With B3LYP-D4/C-PCM with no outer waters, we obtain for the monoanion [MoCl2(OH)3(H2O)]⁻ in water solution (distorted octahedral, triplet) a shortest bond distance d(Mo–Cl) of 2.454 Å, a longest bonded Mo–Cl distance of 2.463 Å, a shortest Mo–OH bond length of 1.922 Å, a maximum Mo–OH bond distance of 1.966 Å and a r(Mo–O_water) of 2.332 Å.